Simulation summary

| crystal | symmetry | case | method | remark | result |
|---|---|---|---|---|---|
| ErUPt$_6$ | P4/mmm, #123 | - | r²SCAN+rVV10 | 4f moments left out; the magnetic order is undecided | largest local moment 1.61 Bohr magnetons; magnetization 0.00 T; unsigned degree of spin polarisation at E$_F$ 0.00 %; energy gain of the FM state over the most stable alternative spin configuration -4 meV per magnetic atom |
| GaGeBr | Cmcm | - | r²SCAN | - | heat of formation -0.45 eV atom⁻¹ |
| Zr5In2C3 | R-3m | - | isotropic Eliashberg theory in r²SCAN | - | superconducting critical temperature T$_c$ (isotropic Migdal–Eliashberg, r2SCAN) 0.0 K |
| Ca$_4$Sb$_2$Te | I$\bar{4}$2d, #122 | - | HSE06 | - | computed E$_g$ 1.89 eV |
| Dy$_5$AuTl$_4$ | P4/mmm, #123 | (215) facet | r²SCAN | - | surface energy per unit area 0.98 J/m2 |
| CaIrSi$_3$ | I4mm, #107 | - | r²SCAN | - | crystal density 6.08 g/cc; decomposition energy (negative if stable) -3 meV/atom; energy of cohesion 5.30 eV atom⁻¹; density of states at the Fermi level 0.37 per eV per atom |
| Er$_6$BeS$_5$ | C2/m, #12 | (11$\bar{1}$) facet | r²SCAN | - | surface energy per unit area 1.09 J/m2 |
| h-Fe$_7$C$_3$ | - | - | r²SCAN+DMFT at 600 K with a fixed double counting | - | relative change in ρ at one-tenth of the assumed scattering rate 9 %; paramagnetic-state electron thermal conductivity at 600 K from dynamical mean-field theory 15.2 W/m-K |
| EuGe2-type CaSi2 | P-3m1 | (01-12) surface | r²SCAN+rVV10 | - | surface energy per unit area 1.02 J/m2 |
| In$_2$Se$_5$ | C2/c, #15 | - | derived from a calculation of effective masses (r²SCAN on HSE06+D3's structure, without spin-orbit coupling) | - | r2SCAN electron m* along the heaviest in-plane direction divided by that along the lightest in-plane direction 3.58; lightest in-plane electron effective mass (r2SCAN) 0.23 m_e |
| Sc$_4$C$_2$S | Cmcm, #63 | - | r²SCAN | - | crystal density 3.61 g/cc; decomposition energy (negative if stable) 52 meV/atom; energy of cohesion 5.99 eV atom⁻¹; density of states at the Fermi level 0.36 per eV per atom |
| Mg$_2$Sn$_3$O$_8$ | P6$_3$mc, #186 | - | r²SCANh | - | cell volume per atom 12.0 Å³/atom |
| delafossite CuTaN$_2$ | R$\bar{3}$m, #166 | - | r²SCAN | - | ion-clamped dielectric constant (r²SCAN) 13.37 |
| La$_3$Ni$_2$Ga$_3$ | Cmcm, #63 | - | r²SCAN | - | bulk modulus K 63 GPa |
| Cu$_3$Ge | Pm$\bar{3}$m, #221 | (110) facet | r²SCAN | - | surface energy per unit area 1.23 J/m2 |
| Li$_2$SnSe$_3$ | Cc, #9 | - | HSE06 | - | computed E$_g$ 2.36 eV |
| Sc4AsSe3 | I4/mmm | - | r²SCAN with the coupling to phonons | - | Sommerfeld constant from r2SCAN with any spin-orbit coupling correction included 11.36 mJ/(mol K²) |
| KAuO2 | Pmmm | - | r²SCAN+rVV10 | - | bulk modulus K 63 GPa |
| BaCuScTe$_3$ | Cmcm, #63 | - | HSE06 | - | computed direct band gap 1.27 eV |
| LiZr$_2$S$_4$ | Fd$\bar{3}$m, #227 | - | r²SCAN+rVV10 | - | plasma frequency for light polarized along a 2.61 eV; ω$_p$ (E ∥ b) 2.61 eV; c-axis plasma frequency 2.61 eV; plasma frequency maximized over polarization directions 2.61 eV |
| AlTi$_2$O$_5$ | Cmc2$_1$, #36 | - | r²SCANh | - | computed E$_g$ 1.05 eV |
| stannite CuZn$_2$GaSe$_4$ | I$\bar{4}$2m, #121 | - | Boltzmann equation in the hybrid HSE06 | - | relative coherence contribution to the lattice thermal conductivity at 300 K (BTE, HSE06) 1.93 %; max/min LTC anisotropy at 300 K (DFT-HSE06 + BTE) 1.14; min. principal κ$_L$ (300 K, BTE, HSE06) 8.12 W/m-K; HSE06 average phonon linewidth-to-frequency ratio at 300 K 1.4 %; mean phonon thermal conductivity at 300 K from Boltzmann transport with the HSE06 hybrid functional 8.50 W/m-K |
| BaGa2B2O7 | Cmcm | - | r²SCAN | - | bulk modulus K 89 GPa |
| kesterite AgCuZnSnSe$_4$ | - | - | r²SCAN+rVV10 | - | heat of formation -0.43 eV atom⁻¹ |